Formula & Symmetry & Method & Result \\
\hline
Be2Si3CN4 & P21 & HSE06 & E_f -1.07 eV atom⁻¹ \\
Mg2HgSe2 & P3c1 & r2SCAN+rVV10 & V/N 26.3 Å3/atom \\